Simulation summary

PBEsol ΔSCF on r²SCAN+rVV10 geometries run on H/Si(100)-(2×1) (1 ML, one H per dimer atom), Sn atom (in C6H18N3Sn; bonded to 3 N, and to Si of the surface) of reacted Sn(NMe2)4 (split into C6H18N3Sn (on Si) and C2H6N (on Si)), adsorption density 0.85 nm⁻² (remark: its lab check passed, but had no case like this; its calibration, in a metal, may not carry over; other products may be lower) finished: core-level Sn 3d5/2 binding energy (from the vacuum level of the adsorbate-free surface, calibrated to one measured line) = 490.24 eV
HSE06 ΔSCF on r²SCAN+rVV10 geometries run on α-cristobalite SiO2(101) with 4.9 single silanols per nm², Sn atom (in C9H27N3Sn; bonded to 3 N and C, and to O of the surface) of reacted Sn(iPr)(NMe2)3 (turned into C9H27N3Sn (with H2 from the slab, on O)), coverage 0.61 per nm² (remark: its lab check passed, but had no case like this; its calibration, in a metal, may not carry over; other products may be lower) finished: core-level Sn 3d5/2 binding energy (from the vacuum level of the adsorbate-free surface, calibrated to one measured line) = 492.77 eV